At the PBE0@PBE level, a (110) slab of SnS2 (tin(IV) sulfide) (I-42d) (8.7 Å film) shows a calculated band gap of 3.35 eV. Measurements on bulk SnS2 (2H, P-3m1) find a band gap of 2.2 eV (indirect).
At the r²SCAN level, scheelite lutetium vanadate shows a lattice constant a of 4.982 Å, a lattice constant c of 11.00 Å, a density of 7.053 g/cm³, a mean distance to the nearest neighbour of 1.825 Å and a shortest distance between two atoms of 1.729 Å. In the lab, LuVO4 (zircon type, I41/amd) shows a density of 6.23 g/cm³.
At the r²SCAN level, a rocksalt zinc(II) oxide(110) slab (Fm-3m) (15.1 Å film) shows a surface energy of 1.76 J/m².
According to HSE06, the (100) surface of InGa2As3 (I-4m2) (10.4 Å film) has a calculated band gap of 1.36 eV.